Calculated properties

Crystal	Case	Theory	Remark	Initial-state O 1s binding-energy shift (relative to its element's mean in the defect-free film) [eV]	Initial-state O 1s binding-energy shift (relative to the same atom without the defect) [eV]
a-InGaZnO4 model prepared by cooling at 270 K/ps	O atom (bonded to 2 In and 2 Zn; 3.24 Å from the defect) at interstitial H (charge +1; as a hydroxyl; nearest metals Zn at 2.3 Å, In at 2.5 Å, Zn at 2.8 Å, In at 2.9 Å and Zn at 3.1 Å)	r²SCAN	not checked against measurements; a learned potential made the glass; without the cell's charged background, about 0.2 eV higher per unit of positive charge; with the core hole its sign may differ	0.26	0.02